DFT results

1. bare NiAl(110), Sn atom (bonded to Ni of the surface) of intact adsorbed SnCl4, coverage 1.08 per nm²: r2SCAN+rVV10 (remark: partly dissociated, with a bond stretched by over 18%; at best metastable, as a reacted form is lower) bond length between adsorbate Sn and surface Ni 2.61 Å, height above the topmost non-hydrogen atom of the adsorbate-free surface 2.4 Å